Calculated properties

| Crystal | Space group | System | Theory | Conduction band minimum below the vacuum level [eV] |
|---|---|---|---|---|
| Ge3Si2C | #156 | (11-20) slab, film 3.7 angstroms in thickness | HSE06 hybrid DFT | 4.1 |
| NaMg2AlS4 | I-42m | (100) surface, 12.0 Å film | OFR2 | 3.6 |